Task: estimate the r²SCAN result for PrOsGe [P4/nmm].
Answer: density 10.32 g/cm³ and states at Fermi level 0.722 per eV per atom

Q: What does r²SCAN give for the (001) surface of Th2O2TeS [P4mm]?
A: The surface energy is 0.3 J/m2.